We ran r2SCAN meta-GGA on Ru2GaAl2 [I4mm] and found that its r2SCAN electron-phonon resistivity at 300 K in the lowest-resistivity direction is 8.28 uOhm cm, its resistivity anisotropy ρ_max/ρ_min (r2SCAN) is 3.28, its phonon-limited resistivity at 77 K from the Ziman formula (r2SCAN) is 1.33 uOhm cm, its phonon-limited temperature coefficient of resistivity α (r2SCAN, 300 K) is 0.383 % per K, its τ_Drude(300 K) is 24.9 fs and its intraband plasma energy at the r2SCAN level is 4.27 eV.

We ran r2SCAN meta-GGA on Sc3AuBe3Si2 [P-62m] and found that its r2SCAN electron-phonon resistivity at 300 K in the lowest-resistivity direction is 10.65 uOhm cm, its resistivity anisotropy ρ_max/ρ_min (r2SCAN) is 2.31, its phonon-limited resistivity at 77 K from the Ziman formula (r2SCAN) is 1.46 uOhm cm, its temperature coefficient of resistivity (TCR) due to electron-phonon scattering at 300 K is 0.43 % per K, its Drude relaxation time at 300 K (r2SCAN) is 36.4 fs and its intraband plasma energy at the r2SCAN level is 2.80 eV.

When Th3OsGa2Al3 [P-62m] is calculated with r2SCAN meta-GGA, the r2SCAN electron-phonon resistivity at 300 K in the lowest-resistivity direction is 41.07 uOhm cm, the resistivity anisotropy ρ_max/ρ_min (r2SCAN) is 1.78, the phonon-limited resistivity at 77 K from the Ziman formula (r2SCAN) is 10.51 uOhm cm, the phonon-limited temperature coefficient of resistivity α (r2SCAN, 300 K) is 0.35 % per K, the τ_Drude(300 K) is 11.7 fs and the intraband plasma energy at the r2SCAN level is 2.68 eV.

We ran r2SCAN meta-GGA on antiperovskite Sc3InN [Pm-3m] and found that its r2SCAN electron-phonon resistivity at 300 K in the lowest-resistivity direction is 21.50 uOhm cm.

We ran r2SCAN meta-GGA on AcThP2 [R-3m] and found that its r2SCAN electron-phonon resistivity at 300 K in the lowest-resistivity direction is 16.38 uOhm cm, its resistivity anisotropy ρ_max/ρ_min (r2SCAN) is 1.1, its phonon-limited resistivity at 77 K from the Ziman formula (r2SCAN) is 2.65 uOhm cm, its phonon-limited temperature coefficient of resistivity α (r2SCAN, 300 K) is 0.37 % per K, its τ_Drude(300 K) is 15.1 fs and its intraband plasma energy at the r2SCAN level is 4.32 eV.

When C15 SrAl2 is calculated with r2SCAN meta-GGA, the r2SCAN electron-phonon resistivity at 300 K in the lowest-resistivity direction is 17.60 uOhm cm.

We ran r2SCAN meta-GGA on Y2PS [R-3m] and found that its r2SCAN electron-phonon resistivity at 300 K in the lowest-resistivity direction is 14.61 uOhm cm, its resistivity anisotropy ρ_max/ρ_min (r2SCAN) is 1.12, its phonon-limited resistivity at 77 K from the Ziman formula (r2SCAN) is 1.91 uOhm cm, its phonon-limited temperature coefficient of resistivity α (r2SCAN, 300 K) is 0.378 % per K, its Drude relaxation time at 300 K (r2SCAN) is 12.0 fs and its intraband plasma energy at the r2SCAN level is 5.18 eV.

We ran r2SCAN meta-GGA on Y3Se4 [Pm-3m] and found that its r2SCAN electron-phonon resistivity at 300 K in the lowest-resistivity direction is 31.89 uOhm cm, its resistivity anisotropy ρ_max/ρ_min (r2SCAN) is 1, its phonon-limited resistivity at 77 K from the Ziman formula (r2SCAN) is 4.76 uOhm cm, its phonon-limited temperature coefficient of resistivity α (r2SCAN, 300 K) is 0.36 % per K, its Drude relaxation time at 300 K (r2SCAN) is 11.6 fs and its intraband plasma energy at the r2SCAN level is 3.64 eV.